r²SCAN on HSE06 geometries run on 3C-SiC [F-43m], Au on Si's site, 3C polytype, charge -2, spin 1/2, about Cs symmetry, nucleus: C with 4 Si at 1.87 to 1.90 Å, 6.38 Å from the atom with the most spin, mean of 2 alike (remark: in a test radical the isotropic part was over 25% off the all-electron value) finished: A_iso(¹³C) = 16.3 MHz, dipolar part of the ¹³C hyperfine interaction, (A∥ − A_iso)/2 = 2.02 MHz
DD-PBE0 on HSE06 geometries run on diamond (C), tin-vacancy complex, charge +1, spin 1/2, about C2h symmetry, nucleus: C with 3 C at 1.51 Å and 1 Sn at 2.09 Å, with the most spin, mean of 2 alike finished: A_iso(¹³C) = 69.1 MHz, dipolar part of the ¹³C hyperfine interaction, (A∥ − A_iso)/2 = 27.6 MHz, Voronoi spin population of the atom = 0.232 electrons